DFT results

At the r2SCAN level, Hf5Al (Cmmm, #65) shows a lowest optical-branch frequency at the BZ center (negative for an imaginary mode) of 88.59 1/cm.
According to evGW@r²SCAN, half-Heusler ZrPdSn (+2% biaxial strain in the (111) plane, other dimensions held) has a calculated band gap of 0.70 eV.
According to revM06, Ga3AlPAs3 (Pmm2, #25) (+1.5% biaxial strain in the (001) plane, other dimensions held) has a calculated lowest direct bandgap of 3.078 eV.
According to r2SCAN, BaCaBiPO6 (R3) has a mean atomic volume of 13.0 Å³ per atom.
According to r2SCAN, CaAgAsO4 (Cmcm) (remark: without LO-TO splitting) has a maximum zone-center phonon frequency (no LO-TO splitting) of 855 1/cm.
According to PBEsol, Cd2Mg2SSe3 (P3m1, #156) (remark: doubtful) has an average electronic part of the relative permittivity of 5.742, a mean κ_lat (T = 300 K) of 5.481 W/mK, a basal-plane (⊥ c) lattice thermal conductivity at T = 300 K of 6.373 W/mK, a lattice thermal conductivity κL along c at 300 K of 3.697 W/mK, a κl,avg (300 K, no isotope scattering) of 5.626 W/mK and a static refractive index n(0) averaged over directions of 2.396.
At the PBEsol level, GeSi7 (Pmm2, #25) (+1% uniaxial strain along [001]) shows a mean atomic volume of 20.4 Å³ per atom.
According to PBEsol, Ba3Au2Cd2As4 (P-3m1) has a mean atomic volume of 26.6 Å³ per atom.
At the rVV10 level, TiMn2S6 (P-3m1) shows a calculated band gap of 0.00 eV.
At the HSEsol level, L12 TiAl3 (Pm-3m) shows a calculated band gap of 0.00 eV. In the lab, TiAl3 (phase not stated) shows a band gap of 0 eV (metallic, no gap).
At the SevenNet-l3i5 (machine-learned potential) level, Ta2NbB4 (Immm, #71) (remark: without LO-TO splitting) shows a maximum zone-center phonon frequency (no LO-TO splitting) of 741 1/cm.
At the HSE06+D3(BJ) level, AsFCl2 (Cm) (at 3 GPa) shows a calculated band gap of 4.34 eV.